Calculated properties

calcium lutetium hafnium oxide (CaLu<sub>2</sub>HfO<sub>6</sub>) in No. 2 | DFT (r2SCAN) | formation energy: -3.7 eV/atom